Computed values

r²SCAN gives orthorhombic La3Cu2Sn3 (space group Cmcm) (remark: the magnetic order is undecided) a magnetic moment per atom of 0.00 μ_B/atom.

HSE gives La2HfO5 (space group Pnma) a magnetic moment per atom of 0.00 μ_B/atom.

r²SCAN gives TaMo3Ga2C2 (space group P3m1) a magnetic moment per atom of 0.00 μ_B/atom.

r2SCAN+rVV10 gives CoNbO4 (space group I41md) a magnetic moment per atom of 0.00 μ_B/atom.

r²SCAN predicts that tetragonal Ni14GaSn (space group P4/mmm) (remark: the magnetic order is undecided) has a magnetic moment per atom of 0.51 μ_B/atom.

r2SCAN+rVV10 predicts that tetragonal CaZnSn2As4 (space group I-4) has a magnetic moment per atom of 0.00 μ_B/atom.

r²SCAN predicts that orthorhombic Nd3GaO6 (space group Cmc21) (remark: 4f moments left out) has a magnetic moment per atom of 0.00 μ_B/atom.

r²SCAN predicts that tetragonal PuPdSi3 (space group I4mm) (remark: the magnetic order is undecided) has a magnetic moment per atom of 1.04 μ_B/atom.